Simulation summary

orthorhombic MnCrSe2Br (Pnma, No. 62) was studied in r²SCAN+rVV10 (remark: the magnetic order is undecided), where its magnetization M equals 1.60 Bohr magnetons per atom.